DFT results

Q: What does HSE06 on r²SCAN+rVV10 geometries give for the Y_Hf–V_O defect pair at a 90° head-to-tail domain wall on the (011) plane of ferroelectric HfO₂ (Pca21) (a twin that exchanges b and c, by the operation (a,c,b), charge +1, defect at (0, 0, 0) and (0.25, -0.25, -0.25) of the non-polar parent's cell, 3-fold O site, one defect per 74 Å² of wall, wall moving with oxygen staying in its cation tetrahedron) (remark: not checked against measurements; the periodic cell distorts the wall's potential step; the wall slides freely from some places; only estimated from the clean wall's barrier; uncorrected for its images' field, which can attract the wall)?
A: The ΔE_barrier for the DW to pass the defect, overall, easier direction is 0.717 eV and the overall DW propagation barrier across the defect site (harder direction) is 0.719 eV.

Q: What does DD-RSH-CAM give for interstitial C in hexagonal La2O3 (P-3m1) (remark: r2SCAN misplaces the host's 4f levels; a lower state may be missing; the host's gap may be too wide; this method missed its lab check)?
A: The E(2+/4+) - E_VBM is 3.77 eV, the E_CBM - E(2+/4+) is 2.52 eV, the E(0/2+) - E_VBM is 3.77 eV and the E_CBM - E(0/2+) is 2.52 eV.

Task: estimate the transition-state theory on rev-vdW-DF2//r²SCAN+rVV10 result for the reaction O-H* + HfCl4 → O-HfCl3* + HCl at a full inhibitor layer of butylphosphonic acid (bound by BuPO3H2 + OH* → PC4H10O3* + H2O; 4.7 per nm²), less one molecule per cell, on OH-terminated amorphous Ta₂O₅ (4.7 OH nm⁻²) (1.27 nm² supercell, gas pressure 10 Pa) (remark: not checked against measurements; an unconfirmed saddle; one patch of a glass that a learned potential made; the reference layer relaxed to a lower form; the slab has a lower form; with estimated vibrations).
Answer: lg(r_net / s⁻¹) per site, competing pathways excluded, T = 150 °C -11.7, lg(r_net / s⁻¹) per site, competing pathways excluded, T = 250 °C -7.4 and lg(r_net / s⁻¹) per site, competing pathways excluded, T = 350 °C -6.1

Task: estimate the ωB97M-V//r²SCAN+rVV10 result for the reaction Ru(tmm)(CO)3 → Ru(tmm)(CO)2* + CO (Ru(tmm)(CO)3 = tricarbonyl(trimethylenemethane)ruthenium) at a full inhibitor layer of 3-hexyne (bound by hexyne + H* → C6H11*; 2.7 per nm²), less one molecule per cell, on OH-terminated amorphous TiO₂ (4.1 OH nm⁻²) (supercell area of 1.46 nm²) (remark: not checked against measurements; one patch of a glass that a learned potential made).
Answer: adsorbed-product state energy with respect to the isolated reactants 0.43 eV